We ran r2SCAN on N on O's site in amorphous InGaZnO4 (cooled at 270 K/ps) (at an O site originally bonded to Ga at 1.90 Å, Ga at 2.04 Å, In at 2.12 Å, In at 2.30 Å) (remark: a learned potential made the glass; not checked against measurements, and a related check on crystals missed; a single hole may be bound too weakly; one site in one model) and found that its transition level below conduction band (+1/0) is 0.23 eV, its transition level below conduction band (0/-1) is 0.64 eV, its transition level above valence band (+1/0) is 1.24 eV and its transition level above valence band (0/-1) is 0.84 eV.